DFT results

ordered Cd0.25Zn0.75Se0.25Te0.25S0.5 [Pmm2, No. 25] was studied in PBEsol, where its average volume per atom equals 23.4 Å3/atom.

Co3PtSi8 [Pm-3m] was studied in r2SCAN, where its average volume per atom equals 13.3 Å3/atom.

InGa2AlN2As2 [Pm] (at 6 GPa) was studied in HSE06, where its theoretical band-gap energy equals 0.00 eV.

Within PBEsol, intermetallic W2IrNi [Pmm2, No. 25] is found to have an E_f of -0.14 eV per atom.

RbScTe2 [R-3m] was studied in PBEsol, where its theoretical smallest valence-to-conduction band gap at the same k-point equals 1.277 eV.

Ca2 S1 Se4 Zn3 [R3m, No. 160] was studied in r2SCAN, where its average volume per atom equals 26.3 Å3/atom.

lutetium scandium indium sulfide (LuScIn4S8) [C2/m, No. 12] was studied in HISS, where its density of electronic states g(E) within roughly 0.4 eV on either side of the Fermi level equals 0.316 states/eV per atom.

intermetallic CrFePd8Au2 [Fmmm, No. 69] was studied in PBEsol (remark: not the ground state), where its average volume per atom equals 14.6 Å3/atom.

Within MACE-MPA-0 (machine-learned potential), potassium cadmium indium selenide (KCd2InSe4) [I-42m, No. 121] ((001) in-plane biaxial strain of +2%) (remark: doubtful: it relaxed to a cell whose proportions differ from the given one's by over 8%; without LO-TO splitting) is found to have a maximum zone-center phonon frequency (no LO-TO splitting) of 198 cm-1.

Within PBEsol, CdZn2S3 [I-4m2] is found to have a single-crystal elastic constant C33 of 97.67 GPa, a single-crystal elastic constant C44 of 37.27 GPa, a Hill-averaged Poisson ratio of 0.334, a polycrystalline longitudinal elastic wave velocity vl of 4.918 km s⁻¹, a transverse acoustic velocity vT in polycrystalline form of 2.453 km s⁻¹ and a Debye temperature (elastic) of 297.2 K.

intermetallic Ni2CuIn3 [P-3m1, No. 164] was studied in HSE06, where its average volume per atom equals 15.6 Å3/atom.

Within PBEsol, SrMg2H6 [P-31m] (-1.5% biaxial strain in the (11-20) plane) is found to have a theoretical smallest valence-to-conduction band gap at the same k-point of 2.687 eV.

lanthanum aluminum fluoride (LaAlF6) [R-3, No. 148] was studied in HSE06+BSE (remark: doubtful), where its Eb^exc of the direct-exciton ground state equals 3.103 eV, its lowest optically allowed excitonic transition energy equals 6.535 eV and its BSE refractive index at 589 nm equals 1.406.

Rb2TaNbO6 [Imm2] (on the lattice of K2TaNbO6) was studied in r2SCAN, where its avg. NN distance rNN equals 2.100 Å and its average nearest-neighbor distance at the 12-coordinate Rb site equals 2.832 Å.

Within HSE06, intermetallic YTiIrZn [F-43m, No. 216] is found to have a theoretical band-gap energy of 0.00 eV.

ordered Ba0.5Sr0.5F2 [P4/mmm, No. 123] was studied in PBEsol, where its density equals 4.742 g cm⁻³, its avg. NN distance rNN equals 2.546 Å, its lattice constant a equals 4.196 Å, its unit-cell parameter c equals 5.986 Å and its average nearest-neighbor distance at the 8-coordinate Sr site equals 2.531 Å.